First-principles data

According to ωB97M-V//ωB97X-D3(BJ), the gas-phase dissociative ionization e⁻ + MoCl2(NCMe)2 → MoCl(NCMe)2⁺ (rearranged) + Cl + 2 e⁻ (NCMe: acetonitrile) (remark: not checked against measurements) has a 0 K thermochemical threshold energy of 9.66 eV. According to r2SCAN-D4//ωB97X-D3(BJ), the gas-phase ion-pair formation e⁻ + InMe2(iPr-amd) → InMe2⁺ + iPr-amd⁻ + e⁻ (iPr-amd: N,N'-diisopropylacetamidinato) (remark: not checked against measurements) has a 0 K thermochemical threshold energy of 7.62 eV. At the CCSD(T)//ωB97X-D3(BJ) level, the gas-phase dissociative ionization e⁻ + AlMe(dmae) → AlMe + dmae⁺ (rearranged) + 2 e⁻ (dmae: 2-dimethylaminoethoxo) (remark: not checked against measurements) shows a 0 K thermochemical threshold energy of 8.76 eV. At the CCSD(T)//ωB97X-D3(BJ) level, the gas-phase dissociative electron attachment e⁻ + SnH(NMe2)2 → Sn(NMe2)2⁻ + H (remark: not checked against measurements) shows a 0 K thermochemical threshold energy of 0.66 eV. At the CCSD(T)//ωB97X-D3(BJ) level, the gas-phase dissociative electron attachment e⁻ + BCl2(dmae) → BCl2 + dmae⁻ (dmae: 2-dimethylaminoethoxo) (remark: not checked against measurements) shows a 0 K thermochemical threshold energy of 4.67 eV. At the PBE0-D3(BJ)//ωB97X-D3(BJ) level, the gas-phase ion-pair formation e⁻ + InH(NMe2)2 → InH(NMe2)⁻ + NMe2⁺ (rearranged) + e⁻ (remark: not checked against measurements) shows a 0 K thermochemical threshold energy of 6.62 eV. According to CCSD(T)//ωB97X-D3(BJ), the gas-phase dissociative ionization e⁻ + Mo(MeCp)(CO) → Mo(CO)⁺ + MeCp + 2 e⁻ (remark: not checked against measurements; a large triples correction; a ground state's spin is unsure) has a 0 K thermochemical threshold energy of 10.61 eV. At the ωB97M-V//ωB97X-D3(BJ) level, the gas-phase dissociative electron attachment e⁻ + ZrH(vinyl)3 → ZrH(vinyl)2 + C2H3⁻ (remark: not checked against measurements) shows a 0 K thermochemical threshold energy of 2.75 eV. At the ωB97M-V//ωB97X-D3(BJ) level, the gas-phase dissociative ionization e⁻ + Te(tBu)Cl → Te(tBu) + Cl⁺ + 2 e⁻ (remark: not checked against measurements) shows a 0 K thermochemical threshold energy of 15.71 eV. At the CCSD(T)//ωB97X-D3(BJ) level, the gas-phase dissociative ionization e⁻ + SeH(NHtBu) → Se(NHtBu) + H⁺ + 2 e⁻ (remark: not checked against measurements) shows a 0 K thermochemical threshold energy of 16.36 eV. According to r2SCAN-D4//ωB97X-D3(BJ), the gas-phase ion-pair formation e⁻ + SbCl2(OSiMe3) → SbCl2⁻ + OSiMe3⁺ (rearranged) + e⁻ (remark: not checked against measurements; a ground state's spin is unsure) has a 0 K thermochemical threshold energy of 8.09 eV. According to ωB97M-V//ωB97X-D3(BJ), the gas-phase dissociative ionization e⁻ + MnCp(CO)2(NH3) → MnCp(CO)(NH3) + CO⁺ + 2 e⁻ (remark: not checked against measurements; the double hybrid and the other functionals disagree; a ground state's spin is unsure) has a 0 K thermochemical threshold energy of 15.60 eV. At the ωB97M-V//ωB97X-D3(BJ) level, the gas-phase dissociative ionization e⁻ + MnCp(CO)2(PF3) → Mn(CO)2(PF3)⁺ + Cp + 2 e⁻ (remark: not checked against measurements; the double hybrid and the other functionals disagree) shows a 0 K thermochemical threshold energy of 11.09 eV. According to r2SCAN-D4//ωB97X-D3(BJ), the gas-phase dissociative electron attachment e⁻ + SeH(NHtBu) → Se(NHtBu) + H⁻ (remark: not checked against measurements) has a 0 K thermochemical threshold energy of 1.95 eV. At the ωB97M-V//ωB97X-D3(BJ) level, the gas-phase ion-pair formation e⁻ + La(OH)(OiPr)2 → La(OiPr)2⁺ + OH⁻ + e⁻ (remark: not checked against measurements) shows a 0 K thermochemical threshold energy of 8.13 eV. According to PBE0-D3(BJ)//ωB97X-D3(BJ), the gas-phase dissociative electron attachment e⁻ + NbF4(OiPr) → NbF4 + OiPr⁻ (remark: not checked against measurements) has a 0 K thermochemical threshold energy of 2.27 eV. At the CCSD(T)//ωB97X-D3(BJ) level, the gas-phase dissociative ionization e⁻ + BMe3(PMe3) → BMe2(PMe3) + CH3⁺ + 2 e⁻ (remark: not checked against measurements) shows a 0 K thermochemical threshold energy of 13.44 eV. According to r2SCAN-D4//ωB97X-D3(BJ), dissociative electron attachment to gas-phase PH2(NiPr2) yielding H⁻ and PH(NiPr2) (remark: not checked against measurements) has a 0 K thermochemical threshold energy of 2.24 eV. According to B2GP-PLYP-D3(BJ)//ωB97X-D3(BJ), the gas-phase dissociative electron attachment e⁻ + PH(NEt2)2 → P(NEt2)2⁻ + H (remark: not checked against measurements) has a 0 K thermochemical threshold energy of 2.60 eV. According to ωB97M-V//ωB97X-D3(BJ), the gas-phase ion-pair formation e⁻ + NbF5(PMe3) → NbF5⁻ + PMe3⁺ + e⁻ (remark: not checked against measurements) has a 0 K thermochemical threshold energy of 6.97 eV. According to ωB97M-V//ωB97X-D3(BJ), the gas-phase dissociative ionization e⁻ + SeH(NHtBu) → SeH + NHtBu⁺ (rearranged) + 2 e⁻ (remark: not checked against measurements) has a 0 K thermochemical threshold energy of 7.12 eV. At the CCSD(T)//ωB97X-D3(BJ) level, the gas-phase dissociative electron attachment e⁻ + Ta(vinyl)Cl4 → TaCl4⁻ + C2H3 (remark: not checked against measurements; a ground state's spin is unsure) shows a 0 K thermochemical threshold energy of 0.92 eV. According to r2SCAN-D4//ωB97X-D3(BJ), the gas-phase dissociative ionization e⁻ + Zr(OMe)3(OSiMe3) → Zr(OMe)3⁺ + OSiMe3 + 2 e⁻ (remark: not checked against measurements) has a 0 K thermochemical threshold energy of 11.32 eV. At the CCSD(T)//ωB97X-D3(BJ) level, the gas-phase dissociative ionization e⁻ + Ta(NtBu)Br → Ta(NtBu) + Br⁺ + 2 e⁻ (remark: not checked against measurements; includes a large, rough spin-orbit shift; a ground state's spin is unsure) shows a 0 K thermochemical threshold energy of 15.44 eV. According to CCSD(T)//ωB97X-D3(BJ), the gas-phase dissociative electron attachment e⁻ + SnH3(OSiMe3) → SnH2(OSiMe3)⁻ + H (remark: not checked against measurements) has a 0 K thermochemical threshold energy of 0.78 eV. According to ωB97M-V//ωB97X-D3(BJ), the gas-phase dissociative ionization e⁻ + AsH2(NMe2) → AsH2 + NMe2⁺ (rearranged) + 2 e⁻ (remark: not checked against measurements) has a 0 K thermochemical threshold energy of 8.01 eV. At the PBE0-D3(BJ)//ωB97X-D3(BJ) level, the gas-phase ion-pair formation e⁻ + PCl2(SMe) → PCl2⁻ + SMe⁺ (rearranged) + e⁻ (remark: not checked against measurements) shows a 0 K thermochemical threshold energy of 9.14 eV. At the B2GP-PLYP-D3(BJ)//ωB97X-D3(BJ) level, the gas-phase dissociative electron attachment e⁻ + MgCp(CF3) → MgCp⁻ + CF3 (remark: not checked against measurements) shows a 0 K thermochemical threshold energy of 1.99 eV. According to B2GP-PLYP-D3(BJ)//ωB97X-D3(BJ), the [M − acac]⁺ EI channel of gas-phase PtF(acac), e⁻ + PtF(acac) → PtF⁺ + acac + 2 e⁻ (acac: acetylacetonato) (remark: not checked against measurements; includes a large, rough spin-orbit shift; a ground state's spin is unsure) has a 0 K thermochemical threshold energy of 13.89 eV. According to PBE0-D3(BJ)//ωB97X-D3(BJ), the gas-phase ion-pair formation e⁻ + W(NtBu)(NMe2)2 → W(NtBu)(NMe2)⁻ + NMe2⁺ (rearranged) + e⁻ (remark: not checked against measurements; a ground state's spin is unsure) has a 0 K thermochemical threshold energy of 8.86 eV. According to r2SCAN-D4//ωB97X-D3(BJ), the gas-phase dissociative electron attachment e⁻ + In(OH)(Me-amd)2 → In(Me-amd)2 + OH⁻ (Me-amd: N,N'-dimethylacetamidinato) (remark: not checked against measurements) has a 0 K thermochemical threshold energy of 2.15 eV. According to r2SCAN-D4//ωB97X-D3(BJ), the gas-phase ion-pair formation e⁻ + MoCl3(NMe2) → MoCl3⁻ + NMe2⁺ (rearranged) + e⁻ (remark: not checked against measurements) has a 0 K thermochemical threshold energy of 6.54 eV.